First-principles data

Task: estimate the DFT (PBE) result for FeI3O9 (space group P63) (remark: not the ground state).
Answer: lattice constant a 9.391 Å, lattice constant c 5.329 Å, density 4.737 g/cm³ and mean distance to the nearest neighbour 1.891 Å
In experiments on FeI3O9 (phase not stated), the density is 4.8 g/cm³ (293 K).